{"compound": "Cl replacing Al at the coincidence interface between Al3Sc(111) and Ti(0001)", "system": "A = 0.87 nm² per solute, coincidence lattice of 1:4 surface meshes, azimuthal rotation 0°, Ti strained by -1.6% and -1.6%", "method": "RPBE", "remark": "the same calculation in r2SCAN missed its lab check; an idealized interface, with no sites tried inside the Ti; the conductor would break within itself first", "Δ(2γ_int) per solute atom in the Rice-Wang model, solute on the Ti fracture surface (negative = embrittling) [eV]": -2.67}